Relaxed structures from a DFT study of Zn at the coincidence interface of Ir(111) with Ti-terminated TiN(111)

They can include metastable forms and reference structures, such as a clean host or a free molecule. Learned potentials proposed many of the starting structures, and made any amorphous part.

A periodic cell (Ir95N39Ti52Zn), relaxed in r2SCAN with the first 42 atoms held:
187
Lattice="10.8748 0 0 -5.4374 9.4178 0 5.4374 -3.1393 22.7769" pbc="T T T"
N 8.325 -2.415 18.509
N 11.258 -1.698 18.538
N 14.237 -1.001 18.509
N 6.295 -0.256 18.518
N 9.211 0.513 18.538
N 12.149 1.181 18.538
N 10.056 3.412 18.509
N 2.066 4.091 18.518
N 7.945 5.579 18.518
N -0.002 6.277 18.484
N 4.222 1.892 18.575
N 7.121 2.71 18.575
N 4.963 4.812 18.575
Ti 12.946 -2.128 19.702
Ti 5.066 -1.48 19.694
Ti 7.995 -0.733 19.702
Ti 10.873 -0.001 19.678
Ti 2.955 0.66 19.691
Ti 5.984 1.402 19.691
Ti 8.822 2.229 19.691
Ti 11.678 2.857 19.702
Ti 3.658 3.531 19.691
Ti 6.664 4.481 19.691
Ti 9.62 5.127 19.694
Ti 1.621 5.767 19.694
Ti 4.53 6.526 19.691
Ir 9.544 -0.803 21.832
Ir 12.232 -0.751 21.832
Ir 10.843 1.551 21.832
Ir -0.002 6.277 21.841
Ir 4.015 -0.765 21.875
Ir 6.721 -0.771 21.879
Ir 8.104 1.493 21.891
Ir 2.676 1.65 21.891
Ir 9.526 3.86 21.875
Ir 1.407 3.979 21.879
Ir 8.178 6.206 21.879
Ir 2.766 6.319 21.875
Ir 5.526 6.272 21.891
Ir 5.365 1.597 22.014
Ir 6.806 3.848 22.014
Ir 4.136 3.97 22.014
Ir -0.024 1.558 1.376
Ir 2.697 1.565 1.374
Ir 5.464 1.565 1.372
Ir 8.162 1.555 1.363
Ir -1.405 3.922 1.404
Ir 1.317 3.897 1.398
Ir 4.065 3.906 1.374
Ir 6.782 3.943 1.366
Ir 2.738 6.239 1.403
Ir -2.725 6.323 1.399
Ir -0.002 6.277 1.441
Ir 5.443 6.29 1.366
Ir 1.399 8.611 1.397
Ir 4.096 8.618 1.381
Ir -4.08 8.656 1.377
Ir -1.341 8.666 1.405
Ir 1.357 0.793 3.586
Ir 4.079 0.797 3.6
Ir 6.795 0.784 3.589
Ir 9.509 0.772 3.586
Ir -0.022 3.128 3.599
Ir 2.713 3.135 3.597
Ir 5.436 3.135 3.593
Ir 8.139 3.132 3.596
Ir -1.372 5.495 3.609
Ir 1.363 5.48 3.608
Ir 4.09 5.472 3.589
Ir 6.793 5.495 3.595
Ir 2.736 7.834 3.597
Ir 5.44 7.846 3.591
Ir -2.721 7.865 3.599
Ir 0.008 7.854 3.609
Ir 2.715 0.002 5.811
Ir 5.459 0.008 5.808
Ir 8.169 0 5.802
Ir 10.87 -0.003 5.808
Ir 1.353 2.331 5.811
Ir 4.081 2.343 5.824
Ir 9.51 2.342 5.816
Ir 6.798 2.355 5.813
Ir -0.009 4.696 5.799
Ir 2.721 4.689 5.807
Ir 5.424 4.708 5.817
Ir 8.136 4.718 5.811
Ir -1.366 7.074 5.801
Ir 1.38 7.063 5.803
Ir 4.077 7.058 5.809
Ir 6.772 7.077 5.82
Ir 4.118 -0.761 8.011
Ir 6.829 -0.788 7.995
Ir 12.259 -0.767 8.042
Ir 2.724 1.563 8.043
Ir 5.463 1.574 8.029
Ir 8.142 1.596 8.035
Ir 10.86 1.58 8.037
Ir 1.34 3.886 8.005
Ir 4.077 3.901 8.03
Ir 6.777 3.93 8.03
Ir 9.475 3.936 8.008
Ir 2.711 6.212 8.005
Ir 5.436 6.246 8.038
Ir 0.005 6.277 7.967
Ir 8.13 6.315 8.003
Zn 9.537 -0.805 8.097
Ir 1.3 5.441 10.18
Ir -1.37 5.556 10.161
Ir 0.073 7.807 10.176
Ir 6.868 0.744 10.296
Ir 1.314 0.786 10.34
Ir 4.154 0.761 10.305
Ir -0.091 3.142 10.297
Ir 2.67 3.093 10.307
Ir 5.44 3.135 10.341
Ir 8.135 3.197 10.306
Ir 4.038 5.449 10.297
Ir 6.798 5.549 10.305
Ir 2.758 7.755 10.336
Ir -2.664 7.912 10.293
Ir 9.504 0.75 10.379
Ir 5.495 7.847 10.418
Ti 4.886 -1.405 12.493
Ti 7.921 -0.662 12.501
Ti 10.87 -0.011 12.516
Ti 2.876 0.734 12.477
Ti 5.806 1.475 12.485
Ti 8.811 2.118 12.478
Ti 0.902 2.891 12.495
Ti 3.813 3.647 12.488
Ti 6.689 4.286 12.488
Ti 9.642 4.941 12.495
Ti 1.767 5.885 12.501
Ti 4.617 6.555 12.501
Ti 7.476 7.189 12.496
N 12.533 -0.515 13.649
N 10.49 1.697 13.649
N 0.467 4.603 13.611
N -1.69 6.707 13.608
N 1.209 7.525 13.614
N 9.594 -1.184 13.658
N 4.574 0.256 13.665
N 7.509 1 13.675
N 2.545 2.414 13.675
N 5.435 3.137 13.696
N 8.363 3.836 13.662
N 3.362 5.322 13.669
N 6.248 6.003 13.675
Ti 6.258 -0.232 14.846
Ti 2.1 4.11 14.844
Ti 7.938 5.541 14.843
Ti -0.008 6.279 14.811
Ti 11.276 -1.698 14.874
Ti 3.328 -0.979 14.851
Ti 9.2 0.5 14.872
Ti 12.142 1.198 14.87
Ti 4.186 1.925 14.858
Ti 7.11 2.668 14.857
Ti 10.051 3.376 14.853
Ti 5.007 4.825 14.861
Ti 2.92 7.02 14.859
N 12.956 -2.187 16.087
N 5.012 -1.453 16.075
N 7.936 -0.711 16.088
N 10.873 0 16.095
N 2.933 0.71 16.098
N 5.856 1.453 16.11
N 8.789 2.186 16.098
N 11.724 2.896 16.087
N 3.763 3.616 16.111
N 6.684 4.345 16.111
N 9.621 5.07 16.074
N 1.666 5.799 16.075
N 4.582 6.518 16.101
Ti 6.683 -1.927 17.326
Ti 9.604 -1.199 17.318
Ti 12.544 -0.5 17.318
Ti 4.608 0.23 17.34
Ti 7.541 0.977 17.331
Ti 10.469 1.696 17.316
Ti 2.509 2.396 17.331
Ti 8.366 3.876 17.34
Ti 0.425 4.588 17.325
Ti 3.332 5.306 17.342
Ti 6.256 6.042 17.331
Ti 9.197 6.75 17.326
Ti 5.436 3.137 17.375

A periodic cell (Ir95N39Ti52Zn), relaxed in r2SCAN with the first 42 atoms held:
187
Lattice="10.8748 0 0 -5.4374 9.4178 0 5.4374 -3.1393 22.7769" pbc="T T T"
N 8.325 -2.415 18.509
N 11.258 -1.698 18.538
N 14.237 -1.001 18.509
N 6.295 -0.256 18.518
N 9.211 0.513 18.538
N 12.149 1.181 18.538
N 10.056 3.412 18.509
N 2.066 4.091 18.518
N 7.945 5.579 18.518
N -0.002 6.277 18.484
N 4.222 1.892 18.575
N 7.121 2.71 18.575
N 4.963 4.812 18.575
Ti 12.946 -2.128 19.702
Ti 5.066 -1.48 19.694
Ti 7.995 -0.733 19.702
Ti 10.873 -0.001 19.678
Ti 2.955 0.66 19.691
Ti 5.984 1.402 19.691
Ti 8.822 2.229 19.691
Ti 11.678 2.857 19.702
Ti 3.658 3.531 19.691
Ti 6.664 4.481 19.691
Ti 9.62 5.127 19.694
Ti 1.621 5.767 19.694
Ti 4.53 6.526 19.691
Ir 9.544 -0.803 21.832
Ir 12.232 -0.751 21.832
Ir 10.843 1.551 21.832
Ir -0.002 6.277 21.841
Ir 4.015 -0.765 21.875
Ir 6.721 -0.771 21.879
Ir 8.104 1.493 21.891
Ir 2.676 1.65 21.891
Ir 9.526 3.86 21.875
Ir 1.407 3.979 21.879
Ir 8.178 6.206 21.879
Ir 2.766 6.319 21.875
Ir 5.526 6.272 21.891
Ir 5.365 1.597 22.014
Ir 6.806 3.848 22.014
Ir 4.136 3.97 22.014
Ir -0.026 1.566 1.386
Ir 2.702 1.572 1.367
Ir 5.457 1.572 1.367
Ir 8.157 1.559 1.367
Ir -1.409 3.925 1.404
Ir 1.318 3.899 1.398
Ir 4.064 3.903 1.367
Ir 6.779 3.945 1.367
Ir 2.738 6.242 1.404
Ir -2.727 6.325 1.399
Ir -0.004 6.28 1.444
Ir 5.441 6.29 1.369
Ir 1.395 8.615 1.399
Ir 4.089 8.619 1.386
Ir -4.076 8.656 1.386
Ir -1.342 8.673 1.403
Ir 1.349 0.797 3.589
Ir 4.077 0.803 3.6
Ir 6.794 0.785 3.598
Ir 9.505 0.779 3.591
Ir -0.025 3.129 3.597
Ir 2.71 3.142 3.597
Ir 5.433 3.142 3.593
Ir 8.136 3.138 3.601
Ir -1.373 5.501 3.612
Ir 1.355 5.486 3.611
Ir 4.084 5.485 3.6
Ir 6.793 5.499 3.597
Ir 2.736 7.839 3.596
Ir -2.727 7.877 3.596
Ir 0.002 7.857 3.61
Ir 5.441 7.851 3.59
Ir 2.715 0.003 5.814
Ir 5.449 0.005 5.815
Ir 8.164 0.005 5.812
Ir 10.869 0.005 5.819
Ir 1.347 2.347 5.814
Ir 4.076 2.351 5.823
Ir 6.796 2.366 5.822
Ir 9.51 2.362 5.814
Ir -0.012 4.698 5.801
Ir 2.706 4.697 5.816
Ir 5.424 4.713 5.822
Ir 8.141 4.729 5.816
Ir -1.377 7.081 5.801
Ir 1.369 7.07 5.8
Ir 4.07 7.067 5.813
Ir 6.784 7.08 5.814
Zn -0.012 6.286 7.919
Ir 9.521 -0.802 8.042
Ir 12.242 -0.759 8.043
Ir 4.094 -0.733 8.007
Ir 6.841 -0.749 8.004
Ir 2.729 1.571 8.045
Ir 5.455 1.583 8.038
Ir 8.146 1.594 8.043
Ir 10.844 1.579 8.043
Ir 1.353 3.873 8.007
Ir 4.066 3.905 8.037
Ir 6.772 3.947 8.038
Ir 9.459 3.929 8.007
Ir 2.738 6.243 8.003
Ir 5.415 6.271 8.042
Ir 8.096 6.312 8.006
Ir 1.261 5.487 10.139
Ir 0.048 7.794 10.142
Ir -1.346 5.582 10.15
Ir 4.141 0.781 10.317
Ir 6.85 0.777 10.325
Ir 9.508 0.76 10.345
Ir 2.668 3.104 10.328
Ir 5.431 3.147 10.346
Ir -0.087 3.167 10.29
Ir 8.124 3.215 10.317
Ir 4.018 5.447 10.314
Ir 6.765 5.558 10.328
Ir 2.728 7.777 10.283
Ir -2.668 7.914 10.291
Ir 5.457 7.872 10.347
Ir 1.325 0.808 10.35
Ti 4.894 -1.397 12.47
Ti 7.923 -0.669 12.497
Ti 10.873 -0.008 12.506
Ti 2.877 0.729 12.487
Ti 5.804 1.474 12.498
Ti 8.796 2.12 12.485
Ti 0.898 2.879 12.498
Ti 3.814 3.64 12.499
Ti 6.689 4.284 12.499
Ti 9.631 4.925 12.469
Ti 1.792 5.86 12.466
Ti 4.639 6.548 12.486
Ti 7.489 7.187 12.497
N 9.598 -1.19 13.646
N 12.535 -0.519 13.647
N 10.485 1.69 13.647
N 0.465 4.596 13.596
N -1.683 6.708 13.596
N 1.22 7.509 13.592
N 4.577 0.249 13.668
N 7.508 0.992 13.679
N 2.544 2.409 13.679
N 5.437 3.135 13.708
N 8.363 3.833 13.668
N 3.37 5.318 13.669
N 6.256 6 13.681
Ti 6.262 -0.241 14.841
Ti 2.099 4.107 14.844
Ti 7.947 5.538 14.844
Ti 0 6.272 14.785
Ti 2.924 7.014 14.85
Ti 11.277 -1.701 14.87
Ti 3.332 -0.981 14.852
Ti 9.202 0.495 14.868
Ti 12.14 1.193 14.87
Ti 4.187 1.921 14.864
Ti 7.111 2.661 14.862
Ti 10.051 3.372 14.851
Ti 5.01 4.824 14.863
N 12.958 -2.189 16.086
N 5.016 -1.459 16.069
N 7.938 -0.716 16.084
N 10.873 -0.004 16.093
N 2.933 0.706 16.099
N 5.858 1.447 16.111
N 8.791 2.182 16.099
N 11.724 2.895 16.085
N 3.764 3.614 16.112
N 6.687 4.345 16.112
N 9.626 5.069 16.07
N 1.667 5.797 16.069
N 4.583 6.517 16.099
Ti 6.683 -1.93 17.322
Ti 9.605 -1.201 17.316
Ti 12.546 -0.502 17.317
Ti 4.609 0.23 17.341
Ti 7.541 0.974 17.331
Ti 10.469 1.695 17.315
Ti 2.508 2.394 17.331
Ti 8.366 3.874 17.341
Ti 0.425 4.589 17.323
Ti 3.333 5.305 17.34
Ti 6.257 6.042 17.331
Ti 9.199 6.748 17.324
Ti 5.436 3.137 17.379

A periodic cell (Ir95N39Ti52Zn), relaxed in r2SCAN with the first 42 atoms held:
187
Lattice="10.8748 0 0 -5.4374 9.4178 0 5.4374 -3.1393 22.7769" pbc="T T T"
N 8.325 -2.415 18.509
N 11.258 -1.698 18.538
N 14.237 -1.001 18.509
N 6.295 -0.256 18.518
N 9.211 0.513 18.538
N 12.149 1.181 18.538
N 10.056 3.412 18.509
N 2.066 4.091 18.518
N 7.945 5.579 18.518
N -0.002 6.277 18.484
N 4.222 1.892 18.575
N 7.121 2.71 18.575
N 4.963 4.812 18.575
Ti 12.946 -2.128 19.702
Ti 5.066 -1.48 19.694
Ti 7.995 -0.733 19.702
Ti 10.873 -0.001 19.678
Ti 2.955 0.66 19.691
Ti 5.984 1.402 19.691
Ti 8.822 2.229 19.691
Ti 11.678 2.857 19.702
Ti 3.658 3.531 19.691
Ti 6.664 4.481 19.691
Ti 9.62 5.127 19.694
Ti 1.621 5.767 19.694
Ti 4.53 6.526 19.691
Ir 9.544 -0.803 21.832
Ir 12.232 -0.751 21.832
Ir 10.843 1.551 21.832
Ir -0.002 6.277 21.841
Ir 4.015 -0.765 21.875
Ir 6.721 -0.771 21.879
Ir 8.104 1.493 21.891
Ir 2.676 1.65 21.891
Ir 9.526 3.86 21.875
Ir 1.407 3.979 21.879
Ir 8.178 6.206 21.879
Ir 2.766 6.319 21.875
Ir 5.526 6.272 21.891
Ir 5.365 1.597 22.014
Ir 6.806 3.848 22.014
Ir 4.136 3.97 22.014
Ir -0.025 1.562 1.379
Ir 2.7 1.572 1.366
Ir 5.459 1.573 1.364
Ir 8.16 1.559 1.366
Ir -1.407 3.927 1.404
Ir 1.318 3.9 1.399
Ir 4.064 3.904 1.367
Ir 6.78 3.947 1.366
Ir 2.738 6.244 1.405
Ir -2.726 6.327 1.402
Ir -0.004 6.281 1.442
Ir 5.442 6.294 1.369
Ir 1.397 8.615 1.399
Ir 4.095 8.622 1.378
Ir -4.081 8.66 1.38
Ir -1.342 8.671 1.405
Ir 1.35 0.798 3.588
Ir 4.08 0.806 3.593
Ir 6.798 0.788 3.595
Ir 9.507 0.781 3.59
Ir -0.023 3.135 3.596
Ir 2.712 3.141 3.597
Ir 5.434 3.143 3.589
Ir 8.137 3.137 3.595
Ir -1.373 5.501 3.611
Ir 1.361 5.486 3.606
Ir 4.084 5.487 3.595
Ir 6.789 5.5 3.598
Ir 2.732 7.841 3.599
Ir -2.72 7.877 3.604
Ir 0.007 7.862 3.608
Ir 5.439 7.853 3.589
Ir 2.716 0.006 5.803
Ir 5.453 0.016 5.811
Ir 8.169 0.011 5.813
Ir 10.871 0.008 5.819
Ir 1.353 2.347 5.813
Ir 4.079 2.354 5.818
Ir 6.797 2.369 5.817
Ir 9.509 2.362 5.814
Ir -0.018 4.712 5.792
Ir 2.712 4.693 5.812
Ir 5.431 4.718 5.809
Ir 8.136 4.729 5.806
Ir -1.368 7.083 5.799
Ir 1.368 7.066 5.803
Ir 4.075 7.066 5.817
Ir 6.782 7.081 5.807
Ir 6.837 -0.776 8.006
Ir 9.526 -0.799 8.048
Ir 12.244 -0.753 8.036
Ir 4.109 -0.746 8.01
Ir 2.727 1.569 8.015
Ir 5.453 1.592 8.032
Ir 8.148 1.591 8.041
Ir 1.322 3.903 8.003
Ir 4.089 3.913 8.014
Ir 6.774 3.948 8.026
Ir 9.472 3.958 8.004
Ir 2.715 6.229 8.021
Ir -0.008 6.289 7.967
Ir 5.424 6.271 8.036
Ir 8.127 6.325 8.006
Ir 10.852 1.583 8.05
Zn 2.658 3.104 10.161
Ir 1.283 5.461 10.191
Ir -1.378 5.578 10.173
Ir 0.058 7.838 10.18
Ir 4.163 0.784 10.322
Ir 6.859 0.782 10.312
Ir -0.131 3.149 10.296
Ir 5.459 3.143 10.345
Ir 8.124 3.227 10.315
Ir 4.017 5.437 10.314
Ir 6.768 5.563 10.309
Ir 2.748 7.766 10.294
Ir -2.677 7.955 10.294
Ir 1.322 0.812 10.362
Ir 9.517 0.758 10.358
Ir 5.466 7.882 10.363
Ti 4.897 -1.426 12.507
Ti 7.915 -0.668 12.496
Ti 10.863 -0.011 12.519
Ti 2.867 0.692 12.485
Ti 5.801 1.468 12.495
Ti 8.785 2.118 12.486
Ti 0.87 2.874 12.497
Ti 3.844 3.66 12.508
Ti 6.697 4.287 12.496
Ti 9.648 4.932 12.495
Ti 1.783 5.871 12.506
Ti 4.638 6.55 12.491
Ti 7.493 7.175 12.492
N 10.48 1.697 13.649
N 2.553 2.408 13.632
N 0.47 4.595 13.617
N -1.685 6.697 13.618
N 1.217 7.515 13.618
N 9.593 -1.191 13.652
N 12.53 -0.529 13.652
N 4.576 0.241 13.67
N 7.504 0.992 13.683
N 5.43 3.138 13.698
N 8.364 3.832 13.67
N 3.377 5.319 13.673
N 6.257 6 13.681
Ti 6.264 -0.237 14.848
Ti 2.104 4.095 14.835
Ti 7.945 5.537 14.848
Ti 0 6.27 14.815
Ti 11.278 -1.699 14.874
Ti 3.329 -0.987 14.86
Ti 9.198 0.497 14.872
Ti 12.149 1.202 14.853
Ti 4.176 1.92 14.852
Ti 7.105 2.663 14.861
Ti 10.048 3.369 14.859
Ti 5.012 4.824 14.869
Ti 2.929 7.013 14.856
N 12.956 -2.19 16.089
N 5.014 -1.459 16.076
N 7.939 -0.716 16.088
N 10.873 -0.001 16.091
N 2.932 0.707 16.097
N 5.853 1.45 16.111
N 8.787 2.182 16.1
N 11.727 2.892 16.084
N 3.763 3.611 16.108
N 6.686 4.343 16.114
N 9.623 5.066 16.077
N 1.671 5.792 16.075
N 4.585 6.518 16.102
Ti 6.684 -1.928 17.327
Ti 9.603 -1.202 17.321
Ti 12.544 -0.502 17.317
Ti 4.61 0.229 17.341
Ti 7.543 0.976 17.332
Ti 10.472 1.691 17.315
Ti 2.509 2.393 17.331
Ti 8.365 3.874 17.342
Ti 0.426 4.586 17.325
Ti 3.33 5.305 17.342
Ti 6.256 6.041 17.332
Ti 9.197 6.748 17.328
Ti 5.435 3.135 17.378

A slab (Ir95N39Ti52Zn, net moment 8.3 μB), relaxed in r2SCAN with the first 42 atoms held:
187
Lattice="10.8748 0 0 -5.4374 9.4178 0 0 0 33.45" pbc="T T F"
N 9.21 0.513 12.511
N 1.273 1.18 12.511
N 4.221 1.892 12.548
N 7.12 2.71 12.548
N -0.82 3.412 12.482
N 2.065 4.091 12.491
N 4.962 4.812 12.548
N -2.931 5.579 12.491
N -0.003 6.277 12.458
N 2.887 7.002 12.482
N 5.82 7.72 12.511
N -2.076 8.417 12.482
N 0.857 9.162 12.491
Ti 2.953 0.66 13.664
Ti 5.983 1.402 13.664
Ti 8.821 2.228 13.664
Ti 0.802 2.857 13.676
Ti 3.657 3.531 13.664
Ti 6.663 4.481 13.664
Ti -1.256 5.127 13.667
Ti 1.619 5.767 13.667
Ti 4.529 6.525 13.664
Ti -3.367 7.29 13.676
Ti -0.372 7.937 13.667
Ti 2.556 8.684 13.676
Ti 5.435 9.417 13.651
Ir -0.034 1.551 15.805
Ir -1.351 3.859 15.848
Ir -0.003 6.277 15.814
Ir 2.764 6.319 15.848
Ir 4.106 8.614 15.805
Ir -4.081 8.667 15.805
Ir -1.423 8.653 15.848
Ir 8.103 1.493 15.865
Ir 2.675 1.649 15.865
Ir 1.406 3.979 15.853
Ir -2.698 6.206 15.853
Ir 5.525 6.271 15.865
Ir 1.283 8.647 15.853
Ir 5.364 1.596 15.988
Ir 6.804 3.847 15.988
Ir 4.135 3.97 15.988
Ti 2.924 0.725 6.504
Ti 5.852 1.449 6.509
Ti 8.778 2.172 6.503
Ti 0.834 2.896 6.503
Ti 3.762 3.62 6.509
Ti 6.687 4.344 6.509
Ti -1.259 5.067 6.503
Ti 1.672 5.795 6.503
Ti 4.598 6.518 6.503
Ti -3.351 7.243 6.502
Ti -0.424 7.969 6.503
Ti 2.506 8.693 6.502
Ti 5.434 9.417 6.5
N 4.599 0.241 7.615
N 7.526 0.969 7.615
N -0.419 1.69 7.61
N 2.51 2.411 7.615
N 5.434 3.138 7.619
N 8.36 3.863 7.615
N 0.416 4.585 7.611
N 3.343 5.31 7.615
N 6.267 6.034 7.615
N -1.678 6.76 7.61
N 1.252 7.486 7.611
N 4.178 8.21 7.61
N -3.768 8.931 7.61
Ti 9.199 0.485 8.817
Ti 1.255 1.204 8.818
Ti 4.185 1.93 8.829
Ti 7.106 2.66 8.83
Ti -0.842 3.381 8.82
Ti 2.087 4.098 8.819
Ti 5.013 4.825 8.829
Ti -2.935 5.556 8.818
Ti -0.003 6.277 8.812
Ti 2.925 6.998 8.82
Ti 5.85 7.725 8.817
Ti -2.091 8.452 8.82
Ti 0.839 9.177 8.818
N 2.929 0.716 10.066
N 5.856 1.452 10.076
N 8.784 2.179 10.066
N 0.841 2.892 10.06
N 3.763 3.615 10.076
N 6.683 4.346 10.075
N -1.259 5.07 10.055
N 1.67 5.793 10.055
N 4.59 6.518 10.066
N -3.356 7.239 10.06
N -0.421 7.968 10.055
N 2.506 8.7 10.06
N 5.434 9.416 10.063
Ti 4.613 0.233 11.319
Ti 7.543 0.978 11.312
Ti -0.409 1.695 11.296
Ti 2.509 2.392 11.312
Ti 8.36 3.878 11.319
Ti 0.423 4.585 11.31
Ti 3.329 5.301 11.319
Ti 6.251 6.043 11.312
Ti -1.68 6.753 11.309
Ti 1.249 7.491 11.31
Ti 4.168 8.217 11.297
Ti -3.768 8.919 11.297
Ti 5.434 3.138 11.352
Ir 1.344 0.804 18.114
Ir 9.502 0.763 18.113
Ir 0.007 3.152 18.119
Ir -1.342 5.48 18.135
Ir 1.357 5.517 18.147
Ir 6.834 5.472 18.149
Ir -2.714 7.832 18.118
Ir -0.025 7.836 18.136
Ir 2.699 7.846 18.118
Ir 5.457 7.848 18.115
Ir 4.033 0.783 18.153
Ir 6.757 0.759 18.15
Ir 5.435 3.137 18.192
Ir 8.176 3.103 18.154
Ir 2.712 3.183 18.151
Ir 4.093 5.53 18.156
Ir 8.152 0.002 20.34
Ir -1.351 2.339 20.342
Ir 1.359 2.352 20.341
Ir -1.371 7.055 20.342
Ir 4.081 7.079 20.343
Ir 6.795 7.06 20.341
Ir -2.737 9.412 20.343
Ir 5.435 9.416 20.332
Ir 6.796 2.344 20.368
Ir 4.069 2.354 20.361
Ir 0.004 4.702 20.355
Ir 2.727 4.722 20.364
Ir 5.445 4.713 20.361
Ir 8.164 4.692 20.35
Ir 1.354 7.076 20.355
Ir -0.022 9.415 20.351
Ir -0.004 1.566 22.575
Ir 2.715 1.565 22.578
Ir 5.436 1.566 22.581
Ir 8.156 1.567 22.58
Ir -1.353 3.924 22.56
Ir 1.357 3.917 22.574
Ir 4.068 3.928 22.568
Ir 6.797 3.92 22.58
Ir -2.722 6.275 22.569
Ir -0.006 6.279 22.568
Ir 2.72 6.282 22.575
Ir 5.437 6.279 22.577
Ir -4.083 8.632 22.576
Ir -1.363 8.632 22.57
Ir 1.359 8.625 22.56
Ir 4.076 8.635 22.575
Ir 1.357 0.783 24.782
Ir 4.091 0.79 24.789
Ir 6.795 0.801 24.796
Ir 9.501 0.791 24.793
Ir -0.006 3.142 24.774
Ir 2.723 3.143 24.773
Ir 5.451 3.129 24.796
Ir 8.142 3.127 24.795
Ir -1.358 5.482 24.77
Ir 1.357 5.494 24.784
Ir 4.075 5.487 24.774
Ir 6.797 5.475 24.788
Ir -2.719 7.843 24.777
Ir 0.003 7.848 24.77
Ir 5.435 7.848 24.782
Ir 2.708 7.852 24.773
Ir -2.71 4.739 26.949
Ir -0.014 4.698 26.947
Ir 2.731 4.701 26.947
Ir 5.426 4.743 26.949
Ir -1.361 7.059 26.949
Ir 1.359 7.079 26.946
Ir -0.027 9.391 26.948
Ir 2.723 0.001 26.954
Ir 10.87 0 26.956
Ir -1.325 2.345 26.95
Ir 4.041 2.343 26.95
Ir 1.36 2.354 26.953
Ir 4.074 7.062 26.953
Ir 6.794 7.054 26.954
Ir 2.742 9.391 26.951
Zn 6.794 2.353 27.201
